With HSE06 hybrid DFT, we obtain for Ca6Ag16N (space group #229) a near-Fermi-level density of states (DOS, window half-width ≈ 0.4 eV) of 0.318 states/eV per atom.